Computed values

Task: estimate the HSE result for tetragonal YGe₂ (I4/mmm) (remark: doubtful: it includes the strain energy of another functional's geometry).
Answer: energy relative to the AlB2 type structure 136.4 meV/atom